hybrid DFT (HSE06) predicts that W replacing Al (WAl) in alpha-aluminum trifluoride (remark: spin-orbit coupling matters here, and is left out; less sure for a partly filled d or f shell; the host's gap may be too narrow) has a transition level above valence band (+2/+1) of 3.38 eV, a transition level below conduction band (+2/+1) of 7.16 eV, a transition level above valence band (+1/0) of 5.57 eV, a transition level below conduction band (+1/0) of 4.96 eV, a transition level above valence band (0/-2) of 9.88 eV and a transition level below conduction band (0/-2) of 0.65 eV.
G0W0 from r2SCAN + r2SCAN+rVV10 relaxation energies predicts that interstitial Ru in α-GeSe in Pnma (remark: a lower state may be missing; less sure for a partly filled d or f shell; not converged with the cell's size; not checked against measurements) has a transition level above valence band (+2/0) of 0.62 eV.
DFT (r2SCAN) gives P on Ge's site next to a vacancy of Si in zinc-blende SiGe in F-43m (an ordered alloy, in its lowest form at each charge) (remark: one charge would lose its carrier to a band; not checked against measurements) a transition level above valence band (+1/0) of -0.01 eV, a pressure coefficient of the transition level's height above the valence band (+1/0) of -19 meV/GPa and a pressure coefficient of the transition level's depth below the conduction band (+1/0) of 1 meV/GPa.
DD-r2SCAN gives Ge replacing N (GeN) in wurtzite aluminium nitride (lowest-energy configuration for each charge state) (remark: not checked against measurements) a transition level above valence band (+1/0) of 2.85 eV, a pressure coefficient of the transition level's height above the valence band (+1/0) of 9 meV/GPa and a pressure coefficient of the transition level's depth below the conduction band (+1/0) of 35 meV/GPa.
r2SCAN+rVV10 gives Cu_S in free-standing monolayer 2H-WS2 (remark: such values missed their lab check) a transition level above valence band (+1/0) of 0.62 eV, a transition level below conduction band (+1/0) of 1.35 eV, a transition level relative to the vacuum level (+1/0) of -5.33 eV, a transition level above valence band (0/-1) of 1.71 eV, a transition level below conduction band (0/-1) of 0.27 eV and a transition level relative to the vacuum level (0/-1) of -4.25 eV.
DD-RSH-CAM gives Nb replacing Mo (NbMo) in 2H-molybdenum(IV) selenide in P6_3/mmc (remark: may be too deep; less sure for a partly filled d or f shell; this method missed its lab check) a transition level above valence band (0/-1) of 0.20 eV and a transition level below conduction band (0/-1) of 1.19 eV.
r2SCAN+rVV10 on r2SCAN geometries gives interstitially incorporated Be in amorphous SiO2 (averaged over cells with only the lowest-energy site of each counted) (remark: not checked against measurements; a learned potential made the glass) a transition level above valence band (+2/0) of 2.78 eV.
r2SCAN with HSE06 band edges gives Ni replacing B (NiB) in zinc-blende boron monophosphide in F-43m (remark: less sure for a partly filled d or f shell; this method missed its lab check) a transition level above valence band (+1/0) of 0.53 eV, a transition level below conduction band (+1/0) of 1.43 eV, a transition level above valence band (0/-1) of 1.33 eV and a transition level below conduction band (0/-1) of 0.63 eV.
HISS gives C replacing O neighboring the H interstitial (C_O–H_i) in monoclinic hafnium dioxide in P2_1/c (O site, CN = 4 (Hf), d_avg = 2.20 Å, M = 1 μB (q = 0), 0 μB (q = -1), metastable at q = 0) (remark: one charge is never the lowest (negative U); this method missed its lab check) a transition level above valence band (0/-1) of 3.25 eV and a transition level below conduction band (0/-1) of 3.33 eV.
DFT (r2SCAN) gives W on In's site next to interstitial O in InGaZnO4 in P2/m (with its cations ordered, in its lowest form at each charge) (remark: not checked against measurements) a transition level above valence band (+3/+1) of 0.46 eV, a pressure coefficient of the transition level's height above the valence band (+3/+1) of -23 meV/GPa and a pressure coefficient of the transition level's depth below the conduction band (+3/+1) of 43 meV/GPa.
hybrid DFT (HSE06) predicts that As at a substitutional site neighboring the C interstitial (As_Si–C_i) in diamond cubic elemental silicon in Fd-3m (lowest-energy configuration for each charge state) has a transition level above valence band (+1/0) of 0.68 eV, a pressure coefficient of the transition level's height above the valence band (+1/0) of -9 meV/GPa and a pressure coefficient of the transition level's depth below the conduction band (+1/0) of -9 meV/GPa.
hybrid DFT (HSE06) predicts that O interstitial in 5:1:3 (In:Ga:Zn) amorphous In-Ga-Zn oxide (peroxo site, q = 0 geometry: d(O–Zn) = 1.97 Å, d(O–In) = 2.35 Å, d(O′–In) = 2.11 and 2.16 Å) (remark: a learned potential made the glass; not checked against measurements, and a related check on crystals missed; one site in one model) has a transition level above valence band (0/-2) of 1.48 eV.
hybrid DFT (HSE06) predicts that vacancy–impurity complex O_B–V_N in 2D h-BN (free-standing monolayer) (remark: the same atoms are lower as another defect; such values missed their lab check) has a transition level above valence band (0/-1) of 5.09 eV and a transition level relative to the vacuum level (0/-1) of -1.48 eV.
r2SCAN with HSE06 band edges predicts that H replacing P (HP) in zinc-blende aluminum monophosphide (remark: a charge may not be stable) has a transition level above valence band (0/-1) of 2.23 eV and a transition level below conduction band (0/-1) of 0.06 eV.
r2SCAN with HSE06 band edges gives interstitial B in wurtzite BeO in P63mc (remark: a lower state may be missing; the guest may have taken a host atom's site; an unsure finite-size correction; the host's gap may be too narrow) a transition level above valence band (+3/+1) of 4.68 eV and a transition level below conduction band (+3/+1) of 4.88 eV.
r2SCAN+rVV10 predicts that bismuth adatom on a single layer of GaS in vacuum, with no substrate (remark: such values missed their lab check) has a transition level above valence band (0/-1) of 2.98 eV, a transition level below conduction band (0/-1) of -0.18 eV and a transition level relative to the vacuum level (0/-1) of -3.51 eV.
DFT (r2SCAN) predicts that the Zn interstitial (Zn_i) in alpha-germanium (μ_tot(q = +1) = 1 μB, μ_tot(q = 0) = 0 μB) (remark: this method missed its lab check) has a transition level above valence band (+1/0) of 0.19 eV and a transition level below conduction band (+1/0) of 0.26 eV.
hybrid DFT (HSE06) predicts that W on Hf's site in HfZrO4 in P-1 (an ordered alloy) (remark: spin-orbit coupling matters here, and is left out; less sure for a partly filled d or f shell; the host's gap may be too narrow) has a transition level above valence band (+2/+1) of 2.90 eV, a transition level below conduction band (+2/+1) of 2.55 eV, a transition level above valence band (+1/0) of 3.51 eV, a transition level below conduction band (+1/0) of 1.94 eV, a transition level above valence band (0/-1) of 5.15 eV and a transition level below conduction band (0/-1) of 0.30 eV.
DD-RSH-CAM predicts that O replacing Ge (OGe) in Ge1 Si3 in P-4m2 (chemically ordered alloy) (remark: this method missed its lab check) has a transition level above valence band (0/-1) of 0.76 eV and a transition level below conduction band (0/-1) of 0.13 eV.
r2SCAN with HSE06 band edges predicts that Ru on Al's site in InAl7N8 in Cm (an ordered alloy, on the 4b site with 4 N neighbours at a mean 1.90 Å) (remark: less sure for a partly filled d or f shell; a charge may not be stable; an unsure finite-size correction; the host's gap may be too narrow) has a transition level above valence band (+3/+2) of 0.29 eV and a transition level below conduction band (+3/+2) of 4.24 eV.
DD-RSH-CAM gives the Si interstitial (Si_i) in cristobalite-like germanium(IV) selenide in I-42d (remark: a lower state may be missing; a charge may not be stable; this method missed its lab check) a transition level above valence band (-1/-2) of 1.89 eV, a transition level below conduction band (-1/-2) of 0.98 eV, a transition level above valence band (-2/-4) of 2.81 eV and a transition level below conduction band (-2/-4) of 0.06 eV.
DD-r2SCAN predicts that Ti on Ga's site in zinc-blende GaAs in F-43m (net spin 0 μB at charge +1 and 1 μB at charge 0) has a transition level above valence band (+1/0) of 0.41 eV and a transition level below conduction band (+1/0) of 0.93 eV. In the lab, GaAs (F-43m) shows a defect level above the valence band of 0.6 eV (for Ti, donor, substitutional, DLTS) and a defect level below the conduction band of 1 eV (for Ti, donor, substitutional, DLTS and capacitance transient).
DFT (r2SCAN) gives Te replacing O (TeO) in monoclinic zirconium oxide in P2_1/c (at the O site with 4 Zr neighbors (average distance 2.21 Å), spin moment 0 μB in the +6 charge state and 1 μB in the +5 charge state) (remark: it has rearranged away from the named sites; one charge is never the lowest (negative U); an unsure charge correction; this method missed its lab check) a transition level above valence band (+6/+5) of 0.92 eV and a transition level below conduction band (+6/+5) of 3.23 eV.
hybrid DFT (HSE06) gives Sn on Se's site in free-standing monolayer 2H-WSe2 (remark: such values missed their lab check) a transition level above valence band (-1/-2) of 2.21 eV, a transition level below conduction band (-1/-2) of -0.13 eV and a transition level relative to the vacuum level (-1/-2) of -3.26 eV.